{"formula": "Pb2F2ClBr", "sg": "P4mm", "xc": "r2SCAN", "theoretical band gap E_g [eV]": 3.46}
{"formula": "Si2CGe", "sg": "P-4m2", "xc": "PET-OMat-S (machine-learned potential)", "mean atomic volume [A^3/atom]": 15.4}